Calculated properties

| crystal | symmetry | system | theory | result |
|---|---|---|---|---|
| Nb2W4Mo3 | P-3m1 | - | GGA-PBEsol | resistivity ρ at 300 K 5.1 micro-ohm cm |
| InAlPBi | Pmc21 | - | revTPSS | electronic DOS in a window of about ±0.2 eV centered on the Fermi energy 0.029 states/eV per atom |
| MgZn2O3 | I-4m2 | at a pressure of 2 GPa | rigid-ion Morse (force field) | volume 11.6 Å³ per atom |
| Ti3Nb3Ir2 | R32 | - | DFT-LDA | electronic DOS in a window of about ±0.2 eV centered on the Fermi energy 0.766 states/eV per atom |
| HP1-SiS2 | P21/c | under uniaxial strain of +2.4% in the [010] direction | HSE06+D3 | theoretical VBM–CBM gap 4.36 eV |
| Ti2TaNbGe4As4 | I4mm | - | HSE | formation energy -0.58 eV/atom |
| LaLuP2 | P4/mmm | - | DFT-LDA | formation energy -1.49 eV/atom |
| Mg3ZnO4 | C2/m | -0.75% biaxial strain parallel to (100) | PET-OMAD-S (machine-learned potential) | volume 9.4 Å³ per atom |
| MgYNO | Pmc21 | - | GGA-PBEsol | elastic Debye temperature θD 438.5 K |
| Zn6S2Te3Se | Cm | - | GGA-PBEsol | volumetric mass density 5.296 g cm⁻³; avg. NN distance rNN 2.438 Å; cell length a 21.16 Å; lattice parameter b 4.088 Å; c-axis lattice parameter 7.055 Å; lattice angle β of the conventional cell 109.4 ° |
| W3Ru | Pm-3n | - | GGA-PBEsol | electronic DOS in a window of about ±0.2 eV centered on the Fermi energy 1.036 states/eV per atom |
| BaPtS | P63/mmc | - | HSE | electronic DOS in a window of about ±0.2 eV centered on the Fermi energy 0.040 states/eV per atom |